Calculated properties

| Compound | System | Method | Remark | r(Hf–N) for the bond formed, product structure [Å] |
|---|---|---|---|---|
| AlN(0001), with NH2 on three in four of the top Al atoms and NH3 on the rest | reaction N-H* + HfCp2Cl2 → N-Hf(C5H5)Cl2* + CpH (with that N pulled off the surface, so that the unit has no bond to the surface; HfCp2Cl2 = dichlorobis(cyclopentadienyl)hafnium), 1.00 nm² cell | r²SCAN+rVV10 | a product has no bond to the surface, and might desorb; the polar slab has an unscreened field | 1.99 |